{"formula": "Sn at the Σ3 (111) symmetric tilt boundary about [1-10] in bcc W", "case": "taking the place of tungsten atoms, 2.87 solute atoms per square nanometre", "xc": "r2SCAN + Landauer transport", "remark": "this method missed its lab check on pure metals' clean boundaries; may not be converged", "solute-induced increase in specific grain boundary resistance [fΩ m²]": 0.2, "Sharvin-corrected specific resistance [fΩ m²]": 1.67, "R̄ [%]": 58.6, "ballistic Landauer conductance per unit area [×10¹⁵ S/m²]": 0.3499}
{"formula": "O impurity in a Σ3 [1-10](112) symmetric tilt boundary of FCC Ir", "case": "interstitial site, solute coverage 2.76 atoms/nm²", "xc": "PBEsol+SOC + Landauer transport", "remark": "the same calculation in r2SCAN missed its lab check on pure metals' clean boundaries; may not be converged", "solute-induced increase in specific grain boundary resistance [fΩ m²]": -0.025, "Sharvin-corrected specific resistance [fΩ m²]": 0.577, "R̄ [%]": 52.3, "ballistic Landauer conductance per unit area [×10¹⁵ S/m²]": 0.9065}